formula, symmetry, functional, valence-band separation Ev1 − Ev2 within the VBM spin channel [eV]
Cs2SnVCl6, "Fm-3m, cubic", r2SCAN+U+rVV10, 0.00